Computed values

We ran r2SCAN on SnSi2Ge3 (I-4m2) (+2% uniaxial strain along [001]) and found that its computed band gap is 0.49 eV.

When CsScGeBr₆ (P312) (at 2 GPa) is calculated with DSH, the computed band gap is 4.68 eV.